First-principles data

transition-state theory on r2SCAN+rVV10 run on clean Si(111)-(2×2) adatom reconstruction, reaction Si2H6(g) → SiH3* + SiH3* (dissociative adsorption; SiH3 goes to the Si adatom and SiH3 to the Si rest atom) at an adatom and the nearest rest atom (bare Si and bare Si), in-plane supercell area 1.54 nm² (remark: this method missed its lab check on barriers) finished: base-10 logarithm of the per-site rate (s⁻¹, per free site) of barrier crossing from the gas at 1 Torr and 400 °C = 0.8, base-10 logarithm of the per-site rate (s⁻¹, per free site) of barrier crossing from the gas at 1 Torr and 600 °C = 1.2, base-10 logarithm of the per-site rate (s⁻¹, per free site) of barrier crossing from the gas at 1 Torr and 800 °C = 1.5, base-10 logarithm of the per-site rate (s⁻¹, per free site) of barrier crossing from the gas at 1 Torr and 1000 °C = 1.7, common logarithm of the rate constant in s⁻¹ for the adsorbed reactant to cross the barrier at 400 °C = 8.0, common logarithm of the rate constant in s⁻¹ for the adsorbed reactant to cross the barrier at 600 °C = 8.8
transition-state theory on rev-vdW-DF2//r2SCAN+rVV10 run on α-cristobalite SiO2(101) with 4.9 single silanols per nm², etch step (*O)2SiF2 + CH3F(g) → (*O)SiF3 + *OCH3 (CH3F breaking the Si-O back bond; once the site has reacted with 1 HF), 1.63 nm² cell (remark: r2SCAN+rVV10 missed its lab check on barriers) finished: log10 reaction rate (s⁻¹ per free site, from gas, 1 Torr, 25 °C) = -32.7, log10 reaction rate (s⁻¹ per free site, from gas, 1 Torr, 250 °C) = -17.9, log10 reaction rate (s⁻¹ per free site, from gas, 1 Torr, 600 °C) = -9.7, log10 of the rate constant in s⁻¹ for passage from the adsorbed state through the TS at 25 °C = -29.3, log10 of the rate constant in s⁻¹ for passage from the adsorbed state through the TS at 250 °C = -11.9, log10 of the rate constant in s⁻¹ for passage from the adsorbed state through the TS at 600 °C = -2.5